Calculated properties

ωB97X-D3(BJ) predicts that the transition state of the gas-phase ligand exchange Ir(acac)(cod) + Si2H6 → IrH(cod) + CH3C(O)CHC(CH3)OSiH2SiH3 (singlet path, step 1 of 2; acac: acetylacetonate, cod: 1,5-cyclooctadiene) has a r(Ir–O) of the scissile bond of 2.07 Å, an Ir-O Mayer bond order (bond broken by the reaction) of 0.73, a r(Si–H) of the scissile bond of 1.52 Å, a Si-H Mayer bond order (bond broken by the reaction) of 0.78, an iridium–hydrogen distance for the bond that the reaction forms of 1.97 Å and a Mayer bond order for the iridium–hydrogen bond established in the course of the reaction of 0.17.
PBE0-D3(BJ) predicts that gaseous Ir(thd)(C2H4)2 (thd: 2,2,6,6-tetramethyl-3,5-heptanedionato) has a coordination bond length Ir-O, central atom to ligand of 2.026 Å, a coordination bond length Ir-C, central atom to ligand of 2.089 Å, an IAO charge on the central Ir of 0.78 e and a q(Ir) of the central atom from Bader analysis of 0.82 e.